According to HSE06 on r2SCAN geometries, a Zn atom (neighbours O at 1.93, 1.99, 2.05 and 2.08 Å; H at 1.74 Å; nearest metal Zn at 3.09 Å; 1.74 Å from the defect) at an O vacancy holding two H (charge +1; as two H on metals; the missing O was bonded to 2 In, 1 Ga and 1 Zn; nearest metals In at 2.1 Å, Zn at 2.2 Å, Ga at 2.3 Å, In at 2.7 Å and Zn at 3.1 Å) in amorphous InGaZnO4 (remark: a learned potential made the glass; the structure isn't a minimum in HSE06; this form is never the stable one in HSE06) has a s-projected atomic spin population (PAW sphere) of -0.010 electrons, a p spin population ρ_p inside the atom's PAW sphere of 0.005 electrons and a d-projected spin population within the atomic PAW sphere of 0.069 electrons.